DFT results

Q: What does rev-vdW-DF2 give for the band of the O-H stretch of hydrogen-bonded OH bonded to Si (the higher in wavenumber of 2 such; one mode per cell) at the reacting site after the step Ru(chd)(CO)3 → Ru(chd)(CO)2* + CO (chd = 1,3-cyclohexadiene) on Q³ α-cristobalite SiO$_2$(101) surface (4.9 SiOH nm⁻²) (1.6 nm² surface cell) (remark: the product may have lower forms)?
A: The average bond length for the stretching mode is 0.976 Å.

Task: estimate the PBEsol result for the band of the symmetric La-O stretch of OH bonded to Hf and two La (mixed with the skeletal bend at Hf bonded to three Cl and three O; one mode per cell) at the reacting site before the step O-HfCl3* + H2O → O-HfCl2(OH)* + HCl (earlier: HfCl4 binds at O-H and loses Cl as HCl) on hydroxylated h-La$_2$O$_3$(0001) slab carrying 10.0 OH groups per nm² (1.2 nm² surface cell) (remark: one of several forms of this termination).
Answer: average bond length for the stretching mode 2.500 Å

Task: estimate the r2SCAN+rVV10 result for the band of the O-H stretch of weakly hydrogen-bonded OH bonded to two Al (the lower in wavenumber of 2 such; one mode per cell) at the reacting site before the step O-SiMe3* + TiCl4 → O-TiCl3* + SiMe3Cl (earlier: SiMe3(NMe2) binds at O-H and loses NMe2 as HNMe2) on hydroxylated α-Al$_2$O$_3$(0001) surface with 15.3 bridging OH groups per nm² (1.4 nm² surface cell).
Answer: average bond length for the stretching mode 0.957 Å, Cartesian harmonic force constant k coupling the two atoms along their bond 50.4 eV/Å² and H···C hydrogen-bond length 2.28 Å

Task: estimate the PBEsol result for the band of the Si-N stretch of NH2 bonded to Si (mixed with the motion of the slab's own bonds; the lower in wavenumber of 2 such; one mode per cell) at the reacting site after the step Ru(chd)(CO)3 → Ru(chd)(CO)2* + CO (chd = 1,3-cyclohexadiene) on β-Si$_3$N$_4$(0001) with 6.0 NH$_2$/nm² and 6.0 NH/nm² (1.5 nm² surface cell) (remark: the product may have lower forms).
Answer: average bond length for the stretching mode 1.759 Å

Task: estimate the rev-vdW-DF2 result for the band of the Ge-O stretch of OH bonded to Ge (2 modes per cell) at the reacting site after the step O-H* + MoO2Cl2 → O-MoO2Cl* + HCl on (2×1)-reconstructed Ge(100) surface with each dimer capped by one OH and one H and all OH on the same side of the row (1.3 nm² surface cell) (remark: the product may have lower forms).
Answer: average bond length for the stretching mode 1.862 Å

Task: estimate the PBEsol result for the band of the symmetric N-C stretch of CH3 bonded to N (3 modes per cell) at the reacting site after the step O-H* + Hf(NMe2)4 → O-Hf(NMe2)3* + HNMe2 on Si$_{0.5}$Ge$_{0.5}$(100) with OH bonded to each dimer's Si and H bonded to its Ge, alternating from side to side along the dimer row (1.2 nm² surface cell) (remark: one random arrangement of the alloy; the product may have lower forms).
Answer: average bond length for the stretching mode 1.445 Å

Q: What does r2SCAN+rVV10 give for the band of the Si-O stretch of OH bonded to Si (2 modes per cell) at the reacting site before the step O-H* + MoO2Cl2 → O-MoO2Cl* + HCl on (2×1)-reconstructed Si(100) surface with each dimer capped by one OH and one H and all OH on the same side of the row (1.2 nm² surface cell)?
A: The average bond length for the stretching mode is 1.667 Å and the Cartesian harmonic force constant k coupling the two atoms along their bond is 23.4 eV/Å².

Q: What does PBEsol give for the band of the antisymmetric C-H stretch of CH2 bonded to C and Si (mixed with the antisymmetric C-H stretch of CH2 bonded to two C; one mode per cell) at the reacting site after the step O-H* + Si(nPr)Cl3 → O-Si(nPr)Cl2* + HCl on hydroxylated monoclinic HfO2(-111), with 2.3 terminal OH and 2.3 bridging OH per nm² (1.3 nm² cell) (remark: the product may have lower forms)?
A: The average bond length for the stretching mode is 1.107 Å.